Q: What does the study of a defect in DD-RSH-CAM (with r2SCAN's lattice and size correction) give for interstitial Ni in β-Ga2O3 in C2/m?
A: The defect's deepest level by DD-RSH-CAM, from the nearer band edge is 1.47 eV.

Q: What does the study of a defect in DD-RSH-CAM (with r2SCAN+rVV10's lattice and size correction) give for an Al interstitial (Alᵢ) in monoclinic BiIn₂GaS₆ in P2₁/m, monoclinic?
A: The defect's deepest level by DD-RSH-CAM, from the nearer band edge is 1.49 eV.

Task: estimate the the study of a defect in DD-RSH-CAM (with r2SCAN's lattice and size correction) result for interstitial Cu in wurtzite ZnO in P63mc.
Answer: defect's deepest level by DD-RSH-CAM, from the nearer band edge 1.19 eV

Task: estimate the the study of a defect in DD-RSH-CAM (with r2SCAN+rVV10's lattice and size correction) result for a Mn interstitial (Mnᵢ) in triclinic Ge₈Se₇S in P1̄, triclinic.
Answer: defect's deepest level by DD-RSH-CAM, from the nearer band edge 0.20 eV